Computed values

According to r2SCAN+U, rhombohedral V3MoO6 in R3, rhombohedral has a surface oxygen vacancy formation energy of 5.15 eV.
According to r2SCAN, monoclinic K2CrO3 in C2/c, monoclinic has a surface oxygen vacancy formation energy of 4.89 eV.
According to r2SCAN, orthorhombic Ba3GeO4 in Pmn21, orthorhombic has a surface oxygen vacancy formation energy of 4.52 eV.
At the r2SCAN+U level, monoclinic Mo9O26 in P2/c, monoclinic shows a surface oxygen vacancy formation energy of 2.62 eV.
According to r2SCAN, tetragonal ordered BaZr0.75Ti0.25O3 in P4/mmm, tetragonal has a surface oxygen vacancy formation energy of 5.59 eV.
At the r2SCAN+U level, monoclinic GaV3O8 in Cm, monoclinic shows a surface oxygen vacancy formation energy of 2.36 eV.
At the r2SCAN+U level, beta-FeMoO4 in C2/m, monoclinic shows a surface oxygen vacancy formation energy of 4.21 eV.
According to r2SCAN, orthorhombic CaTi5O11 in Pnma, orthorhombic has a surface oxygen vacancy formation energy of 5.70 eV.